First-principles data

crystal, space group, system, functional, vacuum work function [eV]
Pt3Rh, I4/mmm, "(100) surface plane, 5.8 Å film", r2SCAN+SOC, 5.5
Lu5Ir2, C2/c, "(110) surface, 11.6 Å film", BLYP, 2.3
IrFe2, C2/m, "(001) surface plane, 5.8 Å film", HSE, 4.6
GaInHf4N2, P-6m2, "(11-20) surface plane, 4.8 Å film", HISS, 3.6
Al4NiSc2Si2, I4/mmm, "(101) surface plane, 7.8 Å film", r²SCAN, 4.2
Pd3Mo2, -, "thin film exposing the (001) face, about 10 Å thick ({100} on the underlying cubic axes), with Ag for the outermost Pd", LDA, 4.6
InNiLa, P-62m, "(10-10) surface plane, 12.8 Å film", HSE, 2.7
ordered Hf0.25Zr0.75N, P4/mmm, "(110) surface plane, 9.1 Å film", r2SCAN+SOC, 2.0